Computed values

formula	method	remark	E_form using CH4, NH3, SiH4 and H2 gases as references [eV]
Si(CH3)2(N(C(CH3)(NCH(CH3)2))(CH(CH3)2)) adsorbed on Co(0001)	rev-vdW-DF2	this method missed its lab check	5.12